First-principles data

We ran harmonic transition-state theory on rev-vdW-DF2 on the reaction tmeda* → CH3N(CH2)CH2CH2N(CH3)CH3* + H* on Al/Co-terminated CoAl(110) (tmeda: tetramethylethylenediamine) (remark: this method missed its lab check on barriers) and found that its log₁₀ of the forward rate constant kf (s⁻¹) at 200 °C is 7.5, its log₁₀ of the forward rate constant kf (s⁻¹) at 300 °C is 8.4, its log₁₀ of the forward rate constant kf (s⁻¹) at 400 °C is 9.1, its log10 of the reverse rate coefficient in s⁻¹ per surface site at 300 °C, for unit coverages of the reacting species is 2.1 and its log10 of the fraction of gas-phase collisions with the surface that lead to reaction at 300 °C is 0.0. We ran transition-state theory on rev-vdW-DF2//r2SCAN+rVV10 on the reaction HfCpCl3 → C5H4Cl3Hf* + H* (by C-H scission; HfCpCl3 = trichloro(cyclopentadienyl)hafnium) at a full inhibitor layer of butanethiol (bound by BuSH → C4H9* + S* + ½ H2; 2.7 per nm²) on W(110) (clean surface) (1.48 nm² slab cell, gas phase at 10 Pa) (remark: not checked against measurements; assumes that the H is carried off; the inhibitors move aside, over an unknown barrier; with estimated vibrations) and found that its lg(r_net / s⁻¹) per site, competing pathways excluded, T = 150 °C is -8.8, its lg(r_net / s⁻¹) per site, competing pathways excluded, T = 250 °C is -7.4 and its lg(r_net / s⁻¹) per site, competing pathways excluded, T = 350 °C is -6.5. We ran RPBE//rev-vdW-DF2 on the decomposition of surface-bound CCHCHCHCHCC to surface-bound CCCHCHCHCC and hydrogen adatom on Mo(110) and found that its activation barrier relative to the adsorbed reactant is 1.00 eV. We ran rev-vdW-DF2 on CH3N(ads) on TiSi(210) (Si-term., b < c < a) and found that its adsorbate net charge from Bader charge analysis is -1.29 e, its work-function difference between the surface with and without the adsorbate, one adsorbate per 0.97 nm² is -0.34 eV and its highest adsorbate normal-mode frequency (harmonic approximation) is 2972 1/cm. When the reaction aniline → NHPh* + H* (by N-H scission) on aminated m-HfO2(001) with 3.8 bridging NH2/nm² and 3.8 bridging OH/nm² (1.06 nm² slab cell, gas phase at 10 Pa) is calculated with transition-state theory on HSE06-D3(BJ)//r2SCAN+rVV10 (remark: r2SCAN+rVV10 missed its lab check on sticking probabilities; the slab has a lower form; with estimated vibrations), the log10 of the first-order rate constant for reaction of the adsorbed species, in s⁻¹, at 250 °C is 5.8. When B on Si's site next to C on N's site in beta-Si3N4 in P63/m (charge -1, spin 1/2, on the N site with 3 Si at a mean 1.73 Å, about Cs symmetry, nucleus: Si with 4 N at 1.71 to 1.75 Å, 4.1 Å from the atom with the most spin, mean of 2 alike) is calculated with DD-PBE0 on HSE06 geometries (remark: the isotropic part lacks core polarization), the ²⁹Si isotropic hyperfine coupling constant is -2.56 MHz and the ²⁹Si dipolar hyperfine coupling T (A∥ = a_iso + 2T) is -0.45 MHz. We ran LAK with a full core hole on r2SCAN geometries on an O atom (neighbours In at 2.04 Å (which has 5 O), In at 2.12 Å (6 O), In at 2.13 Å (5 O); 2.6 Å from the defect) at an O vacancy (charge +2; the missing O was bonded to 4 In; nearest metals In at 2.3 Å, In at 2.5 Å, In at 2.5 Å, In at 2.6 Å and In at 3.1 Å) in amorphous In2O3 (1 eV broadening, energy scale calibrated to ZnO's measured peak) (remark: not checked against measurements; a learned potential made the glass) and found that its O K-edge XANES peak height (absolute cross section, peak 1 of 3) is 1.00 Mb, its X-ray absorption cross-section σ at the 2nd of 3 O K-edge peaks is 0.75 Mb and its O K-edge NEXAFS cross section at the 3rd of 3 maxima is 0.41 Mb. When a neutral Sn atom on Si's site in H-covered Si(001)-2×1, strained by −1.5% in its plane (2.29 nm² cell) is calculated with HSE06-D3(BJ)//r2SCAN+rVV10 (remark: r2SCAN+rVV10 missed its lab check), the segregation energy from the ninth atomic layer to the top atomic layer (negative if favourable) is -0.14 eV, the segregation energy from the ninth atomic layer to the second atomic layer (negative if favourable) is -0.13 eV, the segregation energy from the ninth atomic layer to the third atomic layer (between the dimer rows) (negative if favourable) is -0.23 eV, the segregation energy from the ninth atomic layer to the third atomic layer (under a dimer row) (negative if favourable) is 0.09 eV, the segregation energy from the ninth atomic layer to the fourth atomic layer (between the dimer rows) (negative if favourable) is -0.18 eV and the segregation energy from the ninth atomic layer to the fourth atomic layer (under a dimer row) (negative if favourable) is 0.18 eV. When oxygen vacancy (V_O) in low-density amorphous InGaZnO4 (ρ = 4.75 g/cm³) (sample average) is calculated with HSE06 (relaxed in HSE06) (remark: a learned potential made the glass; not checked against measurements; the RPA puts such levels lower in energy), the energy separation EC − ET for the +2/0 transition between the lowest-energy sites of the two charge states is 0.23 eV. We ran r2SCAN on SiGe (F-43m) with In on 0.926% of the Ge sites (2.2×10²⁰ cm⁻³) (ordered alloy, periodic array of neutral dopants, at the undoped r2SCAN lattice) (remark: not checked against measurements) and found that its SOC-induced change in E_VBM − EF (undoped host, rigid-band approximation, same hole concentration) is 0.051 eV. We ran ωB97M-V//ωB97X-D3(BJ) on the gas-phase dissociation ClO2F⁻ (much stretched) → ClOF⁻ + O (remark: not checked against measurements) and found that its ΔE_diss(0 K) is 2.34 eV. We ran PBEsol + non-self-consistent spin-orbit coupling on rescaled r2SCAN geometries on a free-standing 1.16 nm thick (100) film of Ir in Fm-3m (slab of 6 atomic layers, ordered Cl adlayer (6.7 atoms/nm²) on the top surface, 300 K, transport along [011]) (remark: not checked against measurements) and found that its G_ball/W (ΔEF = -0.2 eV) is 17.9 G₀/nm, its G_ball/W (ΔEF = -0.1 eV) is 16.8 G₀/nm, its G_ball/W (ΔEF = +0.1 eV) is 16.7 G₀/nm and its G_ball/W (ΔEF = +0.2 eV) is 16.7 G₀/nm. We ran harmonic transition-state theory on r2SCAN+rVV10//rev-vdW-DF2 on the reaction H2O* + O* → 2 OH* on Ru(10-11) (remark: the same calculation in rev-vdW-DF2 missed its lab check on barriers) and found that its log10 of the site-normalized forward rate constant in s⁻¹ at unit coverages, 200 °C is 8.3, its log10 of the site-normalized forward rate constant in s⁻¹ at unit coverages, 300 °C is 8.8, its log10 of the site-normalized forward rate constant in s⁻¹ at unit coverages, 400 °C is 9.2 and its log10 of the reverse rate coefficient in s⁻¹ per surface site at 300 °C, for unit coverages of the reacting species is 6.5. We ran r2SCAN with HSE06 band edges on the P interstitial (P(i)) in 3C-CSi in F-43m (remark: a lower state may be missing; the guest may have taken a host atom's site) and found that its highest stable defect charge state is 5 e. When the reaction O-Si(SiCl3)Cl2* + NH3 → O-Si(SiCl3)Cl(NH2)* + HCl (co-reactant's ligand exchange; following O-H* + Si2Cl6 → O-Si(SiCl3)Cl2* + HCl; the grafted Si is bonded to one O of the surface; SiCl3 = trichlorosilyl) on hydroxylated α-cristobalite SiO2(101) with 4.9 single silanols per nm² (cell cross-section 1.63 nm² parallel to the surface) is calculated with rev-vdW-DF2//r2SCAN+rVV10 (remark: r2SCAN+rVV10 missed its lab check on barriers; the saddle covers only part of the step), the Ea (relative to the adsorbed state) is 0.65 eV, the TS energy vs. separated reactants is -0.19 eV, the Ea,rev (from an intermediate) is 0.56 eV and the energetic span δE, max(Ej − Ei) with state j after state i, desorption included is 0.98 eV. We ran CCSD(T)//ωB97X-D3(BJ) on the gas-phase dissociative electron attachment e⁻ + NMe3 → NMe2 + CH3⁻ (parent molecule: trimethylamine) (remark: not checked against measurements) and found that its thermodynamic energy threshold E_thr at 0 K is 3.25 eV.